Calculated properties

According to r2SCAN meta-GGA, TaZrTi2N4 [C2/m] (same cell size and shape as HfZrTi2N4) has a mean distance to the nearest neighbour of 2.145 Å and a mean distance from the Ta site to its 6 nearest neighbours of 2.214 Å. According to DFT (PBEsol), Mn3GaN [Pm-3m] (under biaxial strain of +1.6% in the (001) plane, other dimensions fixed) has a mean distance to the nearest neighbour of 2.034 Å, a shortest distance from N to its first shell of neighbours of 1.863 Å and a longest distance from N to its first shell of neighbours of 1.893 Å. At the DFT (PBE) level, In4Ga3As7 [R3m] (on the lattice of In4Ga3Sb7) shows a mean distance to the nearest neighbour of 2.749 Å and a mean distance from the As site to its 4 nearest neighbours of 2.800 Å. According to r2SCAN meta-GGA, InSe [P63/mmc] (on the lattice of InTe) has a mean distance to the nearest neighbour of 3.134 Å and a mean distance from the Se site to its 6 nearest neighbours of 3.134 Å. According to DFT (PBE), IrAl2 [P4/mmm] (+3% biaxial strain in the (001) plane, other dimensions held) has a mean distance to the nearest neighbour of 2.620 Å, a shortest distance from Ir to its first shell of neighbours of 2.620 Å and a longest distance from Ir to its first shell of neighbours of 2.817 Å. At the DFT (PBE) level, Pb2TiHfO6 [P4/mmm] shows a mean distance to the nearest neighbour of 2.163 Å, a lattice constant a of 4.093 Å, a lattice constant c of 8.086 Å and a mean distance from the Hf site to its 6 nearest neighbours of 2.069 Å. According to DFT (PBEsol), Hg6PAs3 [R-3m] (remark: doubtful) has a mean distance to the nearest neighbour of 2.680 Å. At the r2SCAN meta-GGA level, Ba2ZrPbO6 [P4/mmm] (on the lattice of Ba2TiPbO6) shows a mean distance to the nearest neighbour of 2.233 Å and a mean distance from the Zr site to its 6 nearest neighbours of 2.061 Å. At the DFT (PBEsol) level, CsInCl4 [P4_2/nmc] (same cell size and shape as CsScCl4) shows a mean distance to the nearest neighbour of 2.561 Å and a mean distance from the In site to its 4 nearest neighbours of 2.363 Å. According to DFT (PBEsol), a two-dimensional crystal of In2GaSb3S9 has a mean distance to the nearest neighbour of 2.568 Å, a height between the outermost atoms of 6.114 Å, a lattice constant a of 6.572 Å and a mean distance from the S site to its first shell of neighbours of 2.679 Å. At the DFT (PBE) level, a sheet of WMoSe4 (-1.6% biaxial strain in its plane) shows a mean distance to the nearest neighbour of 2.533 Å, a height between the outermost atoms of 3.387 Å, a shortest distance from Mo to its first shell of neighbours of 2.532 Å and a longest distance from Mo to its first shell of neighbours of 2.536 Å. At the r2SCAN meta-GGA level, In3GaTe2Se2 [C2] (uniaxial strain ∥ [001]: -2.4%, transverse dimensions constant) shows a mean distance to the nearest neighbour of 2.703 Å, a shortest distance from In to its first shell of neighbours of 2.604 Å and a longest distance from In to its first shell of neighbours of 4.560 Å. According to r2SCAN meta-GGA, Ga8P3As3Sb2 [Pm] (under +3.6% shear between [001] and [010]) has a mean distance to the nearest neighbour of 2.421 Å, a shortest distance from Sb to its first shell of neighbours of 2.558 Å and a longest distance from Sb to its first shell of neighbours of 2.623 Å. According to r2SCAN meta-GGA, ZrWSn2S8 [C2/m] (under +2.25% shear between [010] and [001]) has a mean distance to the nearest neighbour of 2.482 Å, a shortest distance from Sn to its first shell of neighbours of 2.583 Å and a longest distance from Sn to its first shell of neighbours of 2.632 Å. At the PBE+D3(BJ) level, ZrSSe [C2/m] (same cell size and shape as SnSSe) shows a mean distance to the nearest neighbour of 2.603 Å and a mean distance from the Zr site to its 6 nearest neighbours of 2.637 Å. According to DFT (PBE), Ta2V3CN4 [P3m1] (on the lattice of Ta2Nb3CN4) has a mean distance to the nearest neighbour of 2.207 Å and a mean distance from the V site to its 6 nearest neighbours of 2.208 Å. According to DFT (PBEsol), Ba2HfZrO6 [P4/mmm] (on the lattice of Pb2HfZrO6) has a mean distance to the nearest neighbour of 2.228 Å and a mean distance from the Ba site to its 12 nearest neighbours of 2.917 Å. At the DFT (PBEsol) level, Al2CS [P3m1] (remark: doubtful) shows a mean distance to the nearest neighbour of 2.034 Å, a lattice constant a of 3.431 Å and a mean distance from the Al site to its first shell of neighbours of 1.985 Å. At the DFT (PBEsol) level, CaAgGaSb2 [P3m1] (under biaxial strain of +2% in the (0001) plane, other dimensions fixed) shows a mean distance to the nearest neighbour of 2.815 Å, a shortest distance from Ca to its first shell of neighbours of 3.157 Å and a longest distance from Ca to its first shell of neighbours of 4.001 Å. At the DFT-LDA level, Mg7ZnO8 [Cmmm] (uniaxial strain ∥ [100]: -2.25%, transverse dimensions constant) shows a mean distance to the nearest neighbour of 2.056 Å, a shortest distance from O to its first shell of neighbours of 2.048 Å and a longest distance from O to its first shell of neighbours of 2.090 Å. According to DFT (PBE), InSb [P6_3mc] (same cell size and shape as GaSb) has a mean distance to the nearest neighbour of 2.690 Å and a mean distance from the In site to its 4 nearest neighbours of 2.691 Å. According to DFT (PBEsol), Ca2CuO2Cl2 [I4/mmm] (under +3.6% shear between [110] and [001]) has a mean distance to the nearest neighbour of 2.302 Å, a shortest distance from Ca to its first shell of neighbours of 2.452 Å and a longest distance from Ca to its first shell of neighbours of 2.487 Å. According to DFT (PBE), Zr3Ga2 [P4/mbm] (same cell size and shape as Nb3Ga2) has a mean distance to the nearest neighbour of 2.574 Å and a mean distance from the Zr site to its first shell of neighbours of 2.723 Å. According to DFT (PBEsol), hexagonal LiO [P63/mmc] (+1.5% biaxial strain in the (0001) plane, other dimensions held) has a mean distance to the nearest neighbour of 1.799 Å, a shortest distance from O to its first shell of neighbours of 1.532 Å and a longest distance from O to its first shell of neighbours of 1.532 Å. At the DFT (PBE) level, tetragonal PbTiO3 [P4mm] (+3% uniaxial strain along [100], other dimensions held) shows a mean distance to the nearest neighbour of 1.994 Å, a shortest distance from O to its first shell of neighbours of 1.731 Å and a longest distance from O to its first shell of neighbours of 2.040 Å. At the DFT (PBE) level, RuNbO4 [Cmmm] (+2.25% shear strain between [100] and [001]) shows a mean distance to the nearest neighbour of 2.012 Å, a shortest distance from Nb to its first shell of neighbours of 2.006 Å and a longest distance from Nb to its first shell of neighbours of 2.017 Å. According to DFT (PBE), Hf2Ti3O10 [R-3m] (same cell size and shape as Hf2Zr3O10) has a mean distance to the nearest neighbour of 2.148 Å and a mean distance from the Ti site to its 8 nearest neighbours of 2.175 Å. At the DFT (PBEsol) level, LiAuSe [P6_3/mmc] shows a mean distance to the nearest neighbour of 2.701 Å, a lattice constant a of 4.353 Å and a mean distance from the Se site to its 3 nearest neighbours of 2.513 Å. At the DFT (PBEsol) level, In5Ga2PAs6 [R3m] (under biaxial strain of +1.5% in the (0001) plane, other dimensions fixed) shows a mean distance to the nearest neighbour of 2.566 Å, a shortest distance from As to its first shell of neighbours of 2.467 Å and a longest distance from As to its first shell of neighbours of 2.655 Å. According to PBE+D3(BJ), BiAs3SeTe5 [Cm] (same cell size and shape as BiSb3SeTe5) has a mean distance to the nearest neighbour of 2.710 Å and a mean distance from the As site to its first shell of neighbours of 2.890 Å. According to DFT (PBEsol), IrCu [P4/mmm] (same cell size and shape as NiCu) has a mean distance to the nearest neighbour of 2.466 Å and a mean distance from the Ir site to its 12 nearest neighbours of 2.481 Å. According to PBE+D3(BJ), MgAl2SnO6 [P-3m1] (-3% biaxial strain in the (0001) plane, other dimensions held) has a mean distance to the nearest neighbour of 1.867 Å, a shortest distance from Mg to its first shell of neighbours of 2.060 Å and a longest distance from Mg to its first shell of neighbours of 2.060 Å.